First-principles data

With r2SCAN+D3(BJ), we obtain for trigonal SSe5Sn2Ti (P3m1, #156) (uniaxially strained by +3% along [11-20]) a strain energy Es of 6.831 meV atom⁻¹ and a uniaxial stress (+ tensile, − compressive) of 2.983 GPa.